Calculated properties

According to PET-OMat-S (machine-learned potential), HfWO4 [Pc] has a bulk modulus B of 221 GPa.
According to MACE-MPA-0 (machine-learned potential), F4 K2 Pd1 [I4/mmm] has a bulk modulus B of 40 GPa.
According to DFT (PBEsol), Ni2 Th1 [Fd-3m] (on the lattice of ThIr2) has a bulk modulus B of 64 GPa.
According to MACE-MPA-0 (machine-learned potential), Bi1 Li2 Nb1 O6 [R3] has a bulk modulus B of 75 GPa.